DFT results

Formula; Symmetry; System; Method; Remark; Result
Pb3SiGe8; P1; -; AM05; doubtful: it includes the strain energy of another functional's geometry; ΔH_mix relative to PbGe₂ (Imm2) and SiGe₂ (Imm2) 20.46 meV atom⁻¹
ordered NaGa₀.₅Al₀.₅O₂; I4̄, no. 82; -; DFT-HSE06; -; calculated lowest direct bandgap 5.415 eV
TiCu3; Fm-3m; -; DFT-HSE06; -; "D(E) averaged from about 0.2 eV below to about 0.2 eV above E_F 0.684 states/eV per atom; mean carrier speed at the Fermi energy 3.919 10⁵ m/s; polycrystalline shear modulus in the Voigt-Reuss-Hill approximation 35.33 GPa; Young's modulus E in the Hill approximation 97.77 GPa; elastic stiffness coefficient c11 225.7 GPa; elastic stiffness coefficient c12 59.20 GPa"
Pd₄Se; P4̄2₁c, no. 114; +3.6% uniaxial strain parallel to [001]; DFT-PBEsol; -; frequency of the lowest Γ-point optical mode (negative values denote imaginary frequencies) 69.10 cm⁻¹
ordered Sr₀.₅Ca₀.₅YAu₂Zn₂; C2/m, no. 12; biaxial ε_∥ = -1.2%, (001) plane; DFT-r2SCAN; -; frequency of the lowest Γ-point optical mode (negative values denote imaginary frequencies) 45.82 cm⁻¹
r-BN; R3m; +1.5% biaxial strain in the (0001) plane, other dimensions held; r2SCAN+rVV10; -; "average nearest-neighbour interatomic distance 1.466 angstrom; smallest first-neighbour distance of boron 1.466 angstrom; longest B bond length in the first coordination shell 1.466 angstrom"
LiInSSe; I2₁2₁2₁, no. 24; ε = +3% along [100], all other strain components zero; DFT-PBEsol; -; ε(0) 8.7
Cu2ZnGeTe2Se2; P1; -; DFT-PBEsol; -; mean atomic volume 23.9 Å3/atom
CsRbAgSb; Ama2, no. 40; biaxial ε_∥ = +1.5%, (001) plane; evGW@r2SCAN; -; calculated band-gap energy 2.30 eV
MgScPt; Cmcm; -1.5% biaxial strain in the (001) plane; DFT-HSE06; -; "D(E) averaged from about 0.2 eV below to about 0.2 eV above E_F 0.480 states/eV per atom; strain energy E_s 4.483 meV atom⁻¹; half-trace of the in-plane stress tensor (compression negative) -2.859 GPa"
HfAgZn; P4/nmm, no. 129; -; OFR2; -; mean atomic volume 17.3 Å3/atom
CdPbP2; I-42d; -; r2SCAN+SOC; doubtful: it includes the strain energy of another functional's geometry; heat of formation 0.03 eV atom⁻¹
TaV3Si2C2; P3m1; -; DFT-PBEsol; -; mean atomic volume 11.7 Å3/atom
ordered Ba₀.₅Sr₀.₅ZnIn; P3̄m1, no. 164; -; r2SCAN+SOC; -; D(E) averaged from about 0.2 eV below to about 0.2 eV above E_F 0.423 states/eV per atom
Rb₆OTe₂; Fm3̄m, no. 225; in the unit cell of Cs₆OTe₂; DD-r2SCANH; -; calculated lowest direct bandgap 2.816 eV
ordered In₀.₂₅Al₀.₇₅As₀.₅Sb₀.₅; R3m, no. 160; -; PET-OMAD-S (machine-learned potential); -; "polycrystalline shear modulus in the Voigt-Reuss-Hill approximation 27.60 GPa; Young's modulus E in the Hill approximation 70.84 GPa; elastic stiffness coefficient c11 96.98 GPa; elastic stiffness coefficient c12 35.86 GPa; elastic stiffness coefficient c13 30.58 GPa; elastic stiffness coefficient c33 102.8 GPa"